According to BSE on r2SCAN, trigonal CHf2N4 in P-3m1, trigonal has a X-ray linear dichroism (XLD) at the carbon K edge of 20.10 Mb and a BSE depth of the lowest-energy C K-edge XAS peak below the CBM of 2.0 eV.

According to BSE on r2SCAN, monoclinic CF3ORb in P21/c, monoclinic has a X-ray linear dichroism (XLD) at the carbon K edge of 24.30 Mb and a BSE depth of the lowest-energy C K-edge XAS peak below the CBM of 4.6 eV.